Computed values

We ran r2SCAN+D4 on RuO2 (P42/mnm) (remark: without LO-TO splitting) and found that its top zone-centre optical mode is 716 cm-1. Measurements on it find a highest zone-centre phonon of 715 cm⁻¹ (rutile, B2g, highest of Raman-active modes only, Raman scattering).